DFT results

orthorhombic HfIrCu intermetallic [#63], (110) face / r2SCAN / work function: 4.20 eV
Zn2SnO4 [P4322] / r2SCAN / shear modulus: 65 GPa / Young's modulus: 172 GPa
trigonal lanthanum scandium nitride (LaSc2N3) [#164], (10-11) face / r2SCAN / surface energy: 0.86 J/m²
Ru63Cu [Fmm2] / r2SCAN / volume: 13.5 Å³ per atom
rhombohedral zirconium niobium carbide (Zr3NbC4) [#166], Ga(i) / r2SCAN / change of the cell's net moment with one Ga atom added: 0.00 μB
orthorhombic strontium zinc antimonide (SrZnSb2) [#62] / r2SCAN / shear modulus: 24 GPa / Young's modulus: 61 GPa
Co3Pt2Ga8 [Cmmm] / r2SCAN / bulk modulus: 141 GPa
hexagonal delafossite copper scandium oxide, neutral v(O), oxygen-rich environment / r2SCAN / formation energy: 5.69 eV
monoclinic manganese oxide (Mn5O8) [#12] / a learned potential, on slabs that it relaxed and DFT didn't / mean surface energy of the equilibrium shape, from slabs that a learned potential relaxed and DFT didn't: 1.16 J/m² / share of the equilibrium shape on its main form of face, from slabs that a learned potential relaxed and DFT didn't: 28 % / flatness of the equilibrium shape, from slabs that a learned potential relaxed and DFT didn't: 1.11 / elongation of the equilibrium shape, from slabs that a learned potential relaxed and DFT didn't: 1.126 / sphericity of the equilibrium shape, from slabs that a learned potential relaxed and DFT didn't: 0.93
tetragonal TmPtGa5 intermetallic [#123], (102) face / r2SCAN / work function: 4.17 eV
K2C2O4 [Pbam] / r2SCAN / shear modulus: 12 GPa / Young's modulus: 32 GPa
monoclinic Ta6Nb5 intermetallic [#12] / r2SCAN / formation energy: 0.00 eV per atom
orthorhombic scandium hafnium germanide (Sc2Hf3Ge4) [#62] / r2SCAN+rVV10 (remark: the magnetic order is undecided) / largest atomic moment: 0.13 μB / magnetisation: 0.06 T / size of the spin polarisation at Fermi level: 6 % / lead of parallel spins over the best other order: 1 meV per magnetic atom
hexagonal Y6CuAg2 intermetallic [#189] / r2SCAN+rVV10 / largest atomic moment: 0.20 μB / magnetisation: 0.14 T / size of the spin polarisation at Fermi level: 1 % / lead of parallel spins over the best other order: 9.6 meV per magnetic atom
tetragonal thallium scandium titanium oxide (TlScTiO4) [#129] / r2SCAN+rVV10 / magnetic moment: 0.00 μB per atom
rock-salt ZrN [Fm-3m] / r2SCAN / formation energy: -1.94 eV per atom; vs measured: formation enthalpy = -365.5 kJ/mol, or -1.894 eV/atom (B1)
Li4AlSbO6 [C2], (10-1) surface / r2SCAN / adsorption energy of H2O on a metal or metalloid ion: -0.63 eV / adsorption energy of CO on a metal or metalloid ion: -0.23 eV / adsorption energy of CO on a metal or metalloid ion less that of H2O: 0.40 eV
gurimite (barium orthovanadate), (0001) face / r2SCAN / ionization energy: 4.72 eV
rhombohedral bismuth telluride (Bi8Te3) [#166] / r2SCAN+rVV10 / density: 8.81 g/cm³ / energy above competing phases: 6 meV/atom / cohesive energy: 2.63 eV/atom / states at Fermi level: 0.06 per eV per atom
columbite-type magnesium metavanadate, Fe(i) / r2SCAN / binding energy of one added Fe atom: 0.08 eV / volume that one added Fe atom takes up: 10.3 Å³ / change of the cell's net moment with one Fe atom added: 4 μB
MgAlBO4 [Pnma] / HSE06 / formation energy: -2.90 eV per atom
trigonal GaSiSe3 [#162] / HSE06 / calculated band gap: 1.58 eV
Sb(BF4)F4 [Cmcm] / DD-r2SCANH with spin-orbit coupling / calculated band gap: 11.36 eV
orthorhombic copper magnesium indium sulfide (Cu2MgIn2S5) [#20] / the study of doping limits (r2SCAN+rVV10, against HSE06's band edges) / p-type doping limit above the valence-band top: 0.40 eV / n-type doping limit below the conduction-band bottom: 0.35 eV / lower doping limit: 0.35 eV